Compound  Symmetry  System  Method  Magnetic moment per atom [μB per atom]
ordered MnCo4Al2.5In0.5  P2/m, #10  -  HSE  0.98
titanium manganese selenide TiMnSe4  C2/m, #12  2D slab, layer number N = 1  r²SCAN+rVV10  0.51
calcium rhodium cobalt phosphide CaRhCoP2  I-4m2, #119  (100) facet, film 5.8 angstroms in thickness  optPBE-vdW  0.00
MnNi2 intermetallic  -  (001)-oriented film, thickness ≈ 11 Å, indexed as {100} in the underlying cubic cell, Pd substituted for the outermost Mn  HSE  1.27
TbB6  Pm-3m  -  r²SCAN  0.82
hafnium vanadium tin sulfide HfVSnS6  Cm, #8  2D slab, 2-layer stack  DFT-LDA  0.11
BaMn2C2  I4/mmm  (101) surface, 10.2 Å film  DFT-LDA  0.35
scandium chromium oxide ScCrO4  I41/amd, #141  (110) facet, film 4.8 angstroms in thickness  r²SCAN  0.17